First-principles data

Q: What does LAK on r2SCAN geometries give for an O atom (bonded to 1 In, 1 Ga and 2 Zn at 1.83 to 2.27 Å) in amorphous 3:1:2 indium-gallium-zinc oxide (quenched, defect-free, sample ID 7) (remark: such values missed their lab check; a learned potential made the glass)?
A: The electric quadrupole coupling constant C_Q of the O-17 nucleus is -2.61 MHz.

Task: estimate the PBEsol + Boltzmann transport with a constant relaxation time result for ScNi2In (Fm-3m) (r2SCAN structure) (remark: the same calculation in r2SCAN missed its lab check on Hall coefficients for a constant mean free path).
Answer: ordinary low-field Hall coefficient RH at 295 K (negative for electrons) 0.512 ×10⁻¹⁰ m³/C

Q: What does PBE0-D4//rev-vdW-DF2 give for solid Ge3NH9 (SMILES [GeH3][N]([GeH3])[GeH3]) (molecular crystal, SG P-1, 2 f.u./primitive cell, hypothetical packing modeled on the Si analog) (remark: the same calculation in rev-vdW-DF2 missed its lab check on differences between like compounds; melting and decomposition are ignored)?
A: The log₁₀(P_sat/Pa) at -125 °C is -6.5, the log₁₀(P_sat/Pa) at -75 °C is -1.1, the log₁₀(P_sat/Pa) at -25 °C is 2.1, the log₁₀(P_sat/Pa) at 25 °C is 4.2 and the T_sub(P_vap = 1 Torr) is 249 K.

Task: estimate the ωB97X-D3(BJ) result for gaseous Si(SH)4⁺ (doublet, cation of: tetrakis(sulfanyl)silane).
Answer: minimum center–ligand bond length r(Si–S) 2.072 Å, largest Si–S separation between centre and ligand 2.168 Å, smallest S–Si–S valence angle 82 deg and maximum S–Si–S valence angle 121 deg

Q: What does ωB97M-V//ωB97X-D3(BJ) give for the gas-phase dissociative ionization e⁻ + SiH2(NHtBu) → SiH(NHtBu)⁺ + H + 2 e⁻ (remark: not checked against measurements)?
A: The 0 K thermochemical threshold energy is 9.99 eV.

Q: What does ωB97M-V/SMD//B3LYP-D4 with no outer waters give for the aqueous conversion of [Ag(C3H4N2)(H2O)3]⁺ (roughly tetrahedral, singlet, ligand bound by 1 ring N, protonated at ring N) to [Ag(C3H4N2)(H2O)]⁺ (linear, singlet, ligand bound by 1 ring N, protonated at ring N) (balanced by liquid water; ligand, in any protonation state: pyrazole) (remark: not checked against measurements)?
A: The standard Gibbs energy change at 25 °C is -12.6 kJ mol⁻¹.

Task: estimate the r2SCAN on HSE06 geometries result for the Ga_Zn–Va_Zn complex in InGaZnO4 (P2/m) (Ga and Zn ordered in rows, charge 0, spin 1/2, about Cs symmetry, nucleus: In with 6 O at 2.13 to 2.24 Å, 2.22 Å from the atom with the most spin, mean of 2 alike) (remark: this charge is never the stable one; the isotropic part lacks core polarization).
Answer: isotropic part of the ¹¹⁵In hyperfine interaction -174 MHz and ¹¹⁵In anisotropic HF coupling A_aniso (A∥ = A_iso + 2A_aniso) 1.22 MHz

Task: estimate the r2SCAN+rVV10 result for polar orthorhombic (Pca21) HfO2 with Ce on 6.25% of the cation sites ((001) film at +1% biaxial strain, one quasi-random Hf30Ce2O64 cell).
Answer: V/N_cation 34.07 Å3, average polar anion displacement relative to the fluorite structure 0.271 Å and average in-plane stress (positive = tensile, negative = compressive) 4.5 GPa

Task: estimate the HSE06-D3(BJ)//r2SCAN+rVV10 result for the etch step (*Si)GeHF2 + HCl(g) → *SiH + GeHClF2(g) (HCl breaking the last Ge-Si back bond) on H-covered Si(111) with one adatom bound to each topmost Si (in-plane cell area of 1.15 nm²) (remark: r2SCAN+rVV10 missed its lab check on barriers).
Answer: ΔE‡ relative to the adsorbed reactants 1.83 eV, energy of the transition state with respect to the infinitely separated reactants 1.54 eV and ΔE‡_rev (adsorbed products → TS) 1.80 eV

Q: What does transition-state theory on CCSD(T)//PBE0-D3(BJ) give for the gas-phase reaction TeH(NiPr2) → Te + HNiPr2 (remark: not checked against measurements; the products need a change of spin)?
A: The log10 k∞ (s⁻¹) at 200 °C is -1.3, the log10 k∞ (s⁻¹) at 300 °C is 1.2 and the log10 k∞ (s⁻¹) at 400 °C is 3.0.

Task: estimate the CCSD(T)//ωB97X-D3(BJ) result for the homogeneous gas reaction TaBr5 + SiH2 → Ta(SiH2Br)Br4 (bond insertion) (remark: the same calculation in ωB97M-V missed its lab check on transition metals' reaction enthalpies; the bond is only partly broken in the product).
Answer: ΔH of reaction at 298 K -212.2 kJ mol⁻¹

Q: What does a collision-limit estimate on PBE0-D3(BJ) give for the gas-phase reaction [La(OMe)3]2 → 2 La(OMe)3 (remark: not checked against measurements)?
A: The log10(k∞,max/s⁻¹) at 200 °C is -2.6, the log10(k∞,max/s⁻¹) at 300 °C is 1.3 and the log10(k∞,max/s⁻¹) at 400 °C is 3.9.

Task: estimate the HSE result for interstitial O in amorphous In-Ga oxide (In:Ga = 1:1) (at a site where it rests at charge 0 as a peroxide ion, with O bonded to Ga at 1.95 Å, and O bonded to Ga at 1.92 Å, Ga at 1.96 Å, Fermi level at the conduction band minimum, against ½O2) (remark: a learned potential made the glass; not checked against measurements, and a related check on crystals missed; a single hole may be bound too weakly; one site in one model).
Answer: formation energy in charge state -1 0.10 eV

Q: What does B2GP-PLYP-D3(BJ)//ωB97X-D3(BJ) give for gaseous Zr(NEt2)2⁻ (doublet, anion of: bis(diethylamido)zirconium) (remark: spin-contaminated)?
A: The ΔE_elec (quartet − doublet) is 0.43 eV.

Task: estimate the r²SCAN result for O-deficient site (V_O) with added H close to the a-Al2O3/a-InGaZnO4 interface (6.4 Å into the a-InGaZnO4 from interface 1) (remark: one site in one model; the passivant doesn't stay bonded at the defect; this method missed its lab check).
Answer: O-H bond length, charge state +3 0.987 Å, harmonic wavenumber of the O-H stretching vibration for charge state +3 3334 cm⁻¹, anharmonic ν̃(O–H) stretch, charge state +3 3054 cm⁻¹, harmonic ν̃(O–D) for defect charge +3 2428 cm⁻¹ and anharmonically corrected O-D stretch wavenumber for charge state +3 2280 cm⁻¹

Task: estimate the ωB97M(2)//PBE0-D3(BJ) result for the gas-phase reaction Mo(OiPr)4 → Mo(OH)(OiPr)3 + propene (remark: not checked against measurements; a ground state's spin is unsure).
Answer: enthalpy change of the reaction at 298 K 76.3 kJ mol⁻¹

Task: estimate the RPBE result for the hcp Ru(0001) / Al2Mo-terminated R-3c Al5Mo(0001) junction (bottom → top, 3:1 surface cells, ε_max = 2.3%, close-packed rows ∥) (remark: the same calculation in r2SCAN missed its lab check; an idealized interface).
Answer: work of adhesion between the lower Ru and the upper Al5Mo 4.07 J/m2

Q: What does BEEF-vdW on rev-vdW-DF2 geometries give for an ordered monolayer of the thiol C12H10S (R-SH → RS* + ½ H2, R = biphenyl-4-yl) on bare Cu(100) (remark: not checked against measurements; without the metal adatoms that real thiolates bind; a small difference, which magnifies errors)?
A: The grafting energy per additional molecule between grafting densities of 3.94 and 4.51 nm⁻² (negative = favourable) is -0.1 eV and the grafting energy per additional molecule between grafting densities of 4.51 and 5.26 nm⁻² (negative = favourable) is 1.3 eV.

Task: estimate the r2SCAN+rVV10 result for Au adatom on freestanding 1T-PtSe2 (monolayer) with an isolated Pt vacancy (deposited from above, final relaxed position).
Answer: Bader effective charge of Au, positive for electron loss 0.01 e and shortest Au-Se distance 2.55 Å

Task: estimate the rev-vdW-DF2 result for cyclo[CH2CH2CH2CHCH2CH2CHCH] adsorbed on Ru(0001) (remark: this method missed its lab check).
Answer: formation energy relative to CH4(g) and H2(g) 5.53 eV

Q: What does HSE give for the Σ19 (331)[1-10] symmetric tilt grain boundary in diamond-cubic C (remark: from thin grains and few k-points, so it can be tenths of an eV off)?
A: The theoretical band gap Eg is 5.01 eV, the highest occupied level relative to the bulk VBM is -0.14 eV and the lowest unoccupied state energy referenced to the bulk conduction-band minimum is -0.48 eV.

Q: What does transition-state theory on optB88-vdW//r2SCAN+rVV10 give for the reaction O-H* + HfCl4 → O-HfCl3* + HCl at a full inhibitor layer of benzenethiol (bound by PhSH + OH* → C6H5S* + H2O; 4.2 per nm²) on non-crystalline HfO2 with 6.7 surface OH groups per square nanometer (at a gas pressure of 10 Pa, in a 1.19 nm² simulation cell) (remark: not checked against measurements; from a constrained structure, not a true saddle; one patch of a glass that a learned potential made; other bonds change too; with estimated vibrations)?
A: The common logarithm of the forward reaction rate coefficient (per second, from the adsorbed state) at 250 °C is -3.8.

Task: estimate the ωB97M(2)//PBE0-D3(BJ) result for the gas-phase reaction SiF3(OMe) → SiHF3 + HCHO (remark: not checked against measurements).
Answer: ΔH‡_298K for a single step 339.5 kJ mol⁻¹

Q: What does r2SCAN+rVV10 give for Ti(NMe2)4 adsorbed on a free monolayer of h-BN (coverage 0.74 per nm², intact) (remark: not checked against measurements)?
A: The E_ads (negative for stable adsorption) is -0.62 eV.

Task: estimate the ωB97M-V/SMD//B3LYP-D4 with 12 explicit outer waters result for the aqueous half-reaction [Co(OH)(H2O)5]²⁺ + e⁻ ⇌ [Co(OH)(H2O)5]⁺ (remark: the method's mean absolute error on like measurements is 0.19 V).
Answer: standard electrode potential relative to the standard hydrogen electrode (SHE) 1.47 V

Q: What does r2SCAN+rVV10 on rescaled r2SCAN geometries give for an O_i center in ScAl (Pm-3m) (in equilibrium with H2O and H2 at 1 bar each, compound phases excluded) (remark: not checked against measurements; beyond the dilute limit, so only a formal value)?
A: The log10 of the equilibrium concentration of dissolved O in atoms per host atom at 100 °C is 35.3, the log10 of the equilibrium concentration of dissolved O in atoms per host atom at 400 °C is 18.8 and the log10 of the equilibrium concentration of dissolved O in atoms per host atom at 800 °C is 11.3.

Task: estimate the harmonic transition-state theory on r2SCAN+rVV10//rev-vdW-DF2 result for AlF2(ads) → AlF(ads) + F(ads) on Al-terminated RuAl(100) (remark: the same calculation in rev-vdW-DF2 missed its lab check on barriers).
Answer: log10 of the forward rate coefficient in s⁻¹ at 200 °C 4.6, log10 of the forward rate coefficient in s⁻¹ at 300 °C 6.1, log10 of the forward rate coefficient in s⁻¹ at 400 °C 7.1 and base-10 logarithm of the per-site reverse rate constant in s⁻¹ at 300 °C and unit coverages 10.4

Q: What does RPBE//rev-vdW-DF2 give for the reaction Ti(N(CH3)2)3(Cp)* → Ti(CH3NCH2)(N(CH3)2)2(Cp)* + H* on Si-terminated TiSi(210) (axes b < c < a) (remark: this method puts whole depositions too far uphill)?
A: The reaction energy relative to isolated adsorbed species, without coadsorbate interactions is 0.68 eV.

Task: estimate the HSE06-D3//r2SCAN+rVV10 result for atomic Cl adsorbed on α-cristobalite SiO2(101) with 4.9 Si-CH3 per nm² (coverage 0.61 per nm², reacted: on 1 Si, CH3 came loose from the slab, and in the surface 1 Si-C bond opened) (remark: not checked against measurements; other products may be lower).
Answer: E_ads for reactive adsorption from the gas phase (negative if exothermic) -1.08 eV

Q: What does PBEsol on r2SCAN+rVV10 geometries give for an unsupported (011) nanosheet comprising 8 cationic layers of m-Hf0.5Zr0.5O2 (P21/c) (alternating Hf/Zr layers, coverage of 4 H2O per 38 Å² surface cell on each side) (remark: the same calculation in r2SCAN+rVV10 missed its lab check)?
A: The surface energy σ (mean of both faces, relative to the crystal and free H2O at 0 K) is -0.6 J/m2 and the average adsorption energy E_ads per H2O molecule, referenced to the clean slab (negative if favourable) is -1.263 eV.

Task: estimate the ωB97M-V//ωB97X-D3(BJ) result for the gas-phase dissociative electron attachment e⁻ + Rh(EtCp)(CO) → Rh(CO)⁻ + EtCp (remark: not checked against measurements; a ground state's spin is unsure).
Answer: 0 K thermochemical threshold energy 2.01 eV

Task: estimate the r2SCAN-D4/SMD//B3LYP-D4 with no outer waters result for the aqueous equilibrium [Cr(H2O)6]³⁺ + C2H8N2 ⇌ [Cr(C2H8N2)(H2O)4]³⁺ + 2 H2O (ligand, in any protonation state: ethylenediamine) (remark: the same calculation in ωB97M-V/SMD missed its lab check; the method's mean absolute error on like measurements is 8.8 log units).
Answer: log₁₀ K_bind (25 °C) 18.4